W2SiGeO8 (Pm) / PBE / formation enthalpy: -1.9 eV/atom
AuCoMg (Amm2, #38) / PBEsol (remark: doubtful: it includes the strain energy of another functional's geometry) / formation enthalpy: 0.0 eV/atom
Ta3SiC4 (P-43m) / r2SCAN (remark: doubtful: it includes the strain energy of another functional's geometry) / formation enthalpy: 0.0 eV/atom
PtSnS4 (P-3m1, #164) / optB88-vdW / formation enthalpy: -0.5 eV/atom
Ta2Li2P3Cl3 (Amm2, #38) / PET-OMat-S (machine-learned potential) / formation enthalpy: -0.7 eV/atom
SnInAg9Sb (P4mm, #99) / PBEsol (remark: doubtful: it includes the strain energy of another functional's geometry) / formation enthalpy: 0.0 eV/atom
RuHfSr2O6 (I4/m, #87) / PBEsol (remark: doubtful: it includes the strain energy of another functional's geometry) / formation enthalpy: -2.6 eV/atom
TiZrCaSrO6 (Pmm2, #25) / PBEsol / formation enthalpy: -3.3 eV/atom
MoW3Se3Te5 (Pm, #6) / LDA (remark: doubtful: it includes the strain energy of another functional's geometry) / formation enthalpy: -0.3 eV/atom
GaSc3YN5 (I4mm, #107) / PBEsol / formation enthalpy: -1.6 eV/atom
AlGa2In3P6 (Cm, #8) / PBE+D3 (remark: doubtful: it includes the strain energy of another functional's geometry) / formation enthalpy: -0.3 eV/atom
D023 titanium trialuminide / optB86b-vdW / formation enthalpy: -0.4 eV/atom [lab value: TiAl3 (DO22, I4/mmm): formation enthalpy -146.4 kJ/mol (298 K)]
Al5ScN6 (R32, #155) / PBE / formation enthalpy: -1.3 eV/atom
Ge2BiInS5 (P3m1, #156) / r2SCAN+rVV10 / formation enthalpy: -0.4 eV/atom
SbPbBiO6 (P312) / PBE / formation enthalpy: -1.2 eV/atom
ordered Ni2Ge0.75Si0.25 (Pmm2, #25) / MACE-MPA-0 (machine-learned potential) / formation enthalpy: -0.3 eV/atom
ordered Hf0.5Zr0.5Al3 (I4mm, #107) / PET-OMat-S (machine-learned potential) / formation enthalpy: -0.4 eV/atom
ordered Ta0.5Nb0.5C (P4/mmm, #123) / PBE (remark: doubtful: it includes the strain energy of another functional's geometry) / formation enthalpy: -0.6 eV/atom
MnGeS2 (C2/m, #12) / TPSS (remark: doubtful: it includes the strain energy of another functional's geometry) / formation enthalpy: -0.4 eV/atom
NiPdSi2 (P2_1/m, #11) / revTPSS (remark: doubtful: it includes the strain energy of another functional's geometry) / formation enthalpy: -0.6 eV/atom
CuGeO2 (P4/nmm, #129) / LDA (remark: doubtful: it includes the strain energy of another functional's geometry) / formation enthalpy: -1.0 eV/atom
Janus SnSSe (P3m1) / PBE (remark: doubtful: it includes the strain energy of another functional's geometry) / formation enthalpy: -0.3 eV/atom
ZrHfAl4C5 (R3m, #160) / LDA / formation enthalpy: -0.4 eV/atom
PbZnSSe (R3m) / PET-OMat-S (machine-learned potential) / formation enthalpy: -0.6 eV/atom
SnHfSr2O6 (P4/mbm, #127) / MS2 (remark: doubtful: it includes the strain energy of another functional's geometry) / formation enthalpy: -3.0 eV/atom
Al6Cu5Rh (Pmmm, #47) / MACE-MPA-0 (machine-learned potential) / formation enthalpy: -0.3 eV/atom
In4N2PSb (Cm) / PBEsol / formation enthalpy: 0.2 eV/atom
SrTiO3 (strontium titanium oxide) (Imma, #74) / LDA (remark: doubtful: it includes the strain energy of another functional's geometry) / formation enthalpy: -3.5 eV/atom [lab value: SrTiO3 (Pm-3m): formation enthalpy -398.9 kcal/mol]
ZnPbS2 (P-6m2, #187) / MACE-MPA-0 (machine-learned potential) / formation enthalpy: -0.3 eV/atom
GaAl3O6 (Pm) / MACE-MPA-0 (machine-learned potential) / formation enthalpy: -2.7 eV/atom
ZrTiMg2O6 (R3, #146) / RPBE (remark: doubtful: it includes the strain energy of another functional's geometry) / formation enthalpy: -2.8 eV/atom
ordered Mg0.5Zn0.5Te (Cm, #8) / PBE / formation enthalpy: -0.7 eV/atom